[r²SCAN] Mo2Ga2C in P63/mmc: net magnetic moment = 0.0 μB per atom
[r2SCAN+rVV10] scandium oxyiodide in P2₁/c, #14: net magnetic moment = 0.0 μB per atom
[Boltzmann equation in r2SCAN] magnesium telluride in F-43m, #216, temperature: 300: mean lattice thermal conductivity at 300 K by the Boltzmann equation in r2SCAN = 18.10 W/(m K), lattice thermal conductivity in its worst direction at 300 K by the Boltzmann equation in r2SCAN = 18.10 W/(m K), ratio of the best direction's lattice thermal conductivity to the worst's at 300 K by the Boltzmann equation in r2SCAN = 1.00, mean width of the phonons, as a share of their frequency, at 300 K by the Boltzmann equation in r2SCAN = 0.78 %, share of the lattice thermal conductivity that is tunnelling between modes at 300 K by the Boltzmann equation in r2SCAN = 0.64 %
[r²SCAN] Cu2Si2As3P in C2: formation energy = -0.1 eV per atom
[G0W0@r2SCAN] BaSi2 in P6/mmm: lifetime of electrons at 2 eV by G0W0 = 5.2 fs, inelastic mean free path of electrons at 2 eV by G0W0 = 4.7 nm, inelastic mean free path of electrons at 5 eV by G0W0 = 1.4 nm, lifetime of holes at 2 eV by G0W0 = 4.7 fs, inelastic mean free path of holes at 2 eV by G0W0 = 2.2 nm
[r2SCAN+rVV10] NiPS3 in C2/m: net magnetic moment = 0.0 μB per atom
[r2SCAN, with independent particles] Sc2RuAl in P4/mmm, gap: HSE06, wavelength: 365, period: 100, width: 30, height: 150: film's refractive index n at 365 nm = 2.83, film's extinction coefficient k at 365 nm = 2.52
[r2SCAN+U] nickel dichromate in P2₁/c, #14: density = 3.00 g/cm³, energy above competing phases = 23 meV/atom